Computed values

DFT-r2SCAN predicts that Ge4Mo2Si2Ti (space group C2) has a mean interatomic distance between germanium and its 10 nearest neighbouring atoms of 2.706 Å and a mean interatomic distance between silicon and its 10 nearest neighbouring atoms of 2.699 Å.

DFT-r2SCAN gives Ge3Nb2Si3Ti (space group C2) a mean interatomic distance between germanium and its 10 nearest neighbouring atoms of 2.736 Å and a mean interatomic distance between silicon and its 10 nearest neighbouring atoms of 2.734 Å.

DFT-r2SCAN gives GeMo2Si7V2 (space group Cm) a mean interatomic distance between germanium and its 10 nearest neighbouring atoms of 2.608 Å and a mean interatomic distance between silicon and its 10 nearest neighbouring atoms of 2.603 Å.

DFT-r2SCAN gives Ge4PdPtV6 (space group Pm) a mean interatomic distance between germanium and its 10 nearest neighbouring atoms of 2.642 Å.

DFT-r2SCAN gives Co4GeSiSn2Zn4 (space group Imm2) a mean interatomic distance between germanium and its 10 nearest neighbouring atoms of 2.690 Å.